Simulation summary

Crystal & Symmetry & Case & Theory & Density of states within about 0.4 eV of the Fermi energy [states/eV per atom] \\
\hline
AlTiLaGe₂ & I4̄m2 & Mo substitutional on Ti, 1 of 5 replaced & r2SCAN+D3(BJ)-ATM & 0.687 \\